Simulation summary

[r2SCAN+U+rVV10] K4VCl6 (potassium vanadium chloride) (space group P4/mnc): net spin moment = 0.00 μB per atom